Computed values

| formula | case | functional | Si-N distance (bond to the leaving group) [Å] | magnitude of the imaginary frequency [cm-1] |
|---|---|---|---|---|
| second activated complex formed when an aqueous OH⁻ ion cleaves the silicon–nitrogen bond of the SiCN model compound SiF3-N(CH3)SiH3 | 3 further explicit waters, etchant at 1 mol/L, associative path; at this point: H transfer | B3LYP-D4/C-PCM | 1.898 | 996 |